Simulation summary

At the r2SCAN meta-GGA level, SrGaSiH [P3m1] (remark: doubtful) shows a mean distance to the nearest neighbour of 2.101 Å and a shortest distance between two atoms of 1.744 Å.